Calculated properties

Si-H-terminated α-cristobalite SiO2(101) (4.9 groups/nm²), reaction Si-H* + Ru(PhEt)(Et-chd) → Si-Ru(Et-chd)(PhEt·H)* (Ru(PhEt)(Et-chd) = (1-ethyl-1,4-cyclohexadiene)(ethylbenzene)ruthenium), lateral cell area 1.63 nm², under 10 Pa of gas by transition-state theory on optB88-vdW//r2SCAN+rVV10 (remark: r2SCAN+rVV10 missed its lab check on sticking probabilities; a lower path may exist; the path runs on past a lower product; the product can fall back, so it assumes a further step that takes 1 s; with estimated vibrations) → log10 of net reaction events per site per second at 150 °C, disregarding competing reactions -18.8, log10 of net reaction events per site per second at 250 °C, disregarding competing reactions -17.8, log10 of net reaction events per site per second at 350 °C, disregarding competing reactions -17.1, log10 of net reaction events per site per second at 450 °C, disregarding competing reactions -16.6